Simulation summary

Compound, Symmetry, Functional, Result
Cl8Co2PbTl, No. 148, r2SCAN, average cobalt spin moment with its induced spin polarisation included 3.49 Bohr magnetons
Na2FeSnO4, P2/m, r2SCAN+U, average iron spin moment with its induced spin polarisation included 4 Bohr magnetons